LDA predicts that a neutral S(Sn) center in Pb1 S2 Sn1 (R-3m, #166) (32-atom cell, from the pure elements) (remark: doubtful: it includes the strain energy of another functional's geometry) has a formation energy of 2.1 eV. r2SCAN predicts that Al3 Cd4 Ga1 Y4 (Imm2, #44) has a formation energy of -0.5 eV/atom. TM predicts that Hf2 Mo1 N6 Nb3 (Amm2, #38) has a density of states within about 0.4 eV of the Fermi level of 0.342 states/eV per atom. PBEsol gives the (010) facet of B4 Dy1 Mo1 (Pbam, #55) (5.8 Å film) a density of states within about 0.2 eV of the Fermi level of 1.189 states/eV per atom, a spin polarisation near the Fermi level of -60.27 % and a largest spin moment on one atom of 4.750 μB. AM05 predicts that an As(N) center in Mo1 N1 Ta1 (P4/nmm, #129) (6.25% As) has a density of states within about 0.4 eV of the Fermi level of 0.289 states/eV per atom. PBEsol predicts that Au5 Ba4 Sr1 (P4/mmm, #123) has a volume of 29 Å³/atom. PBEsol+SOC gives the (0001) surface of Co2Se3 (R-3c) (5.2 Å film) a magnetic moment of 0.3 μB/atom. SCAN predicts that Cu1 Mg1 Ni1 Y1 (F-43m, #216) has a density of states within about 0.4 eV of the Fermi level of 0.639 states/eV per atom.